{"formula": "the reaction CO2* → CO* + O* on Al/Co-terminated CoAl(110) precovered with 6.6 CO per nm²", "case": "0.91 nm² cell", "xc": "rev-vdW-DF2", "remark": "the layer rearranges into a higher form than its reference, and a lower one may exist", "length of the breaking C-O bond in the transition state [Å]": 1.68, "magnitude of the TS imaginary frequency with the slab atoms held fixed [cm-1]": 349, "transition-state net Bader charge of the adsorbate [e]": -1.28, "zero-point vibrational energy correction to the forward reaction barrier [eV]": -0.03}
{"formula": "the reaction CH3OH* → CH3* + OH* on Mo(110) precovered with 2.3 (Cp) per nm²", "case": "1.75 nm² cell", "xc": "rev-vdW-DF2", "length of the breaking C-O bond in the transition state [Å]": 2.09, "magnitude of the TS imaginary frequency with the slab atoms held fixed [cm-1]": 409, "transition-state net Bader charge of the adsorbate [e]": -0.48, "zero-point vibrational energy correction to the forward reaction barrier [eV]": -0.16}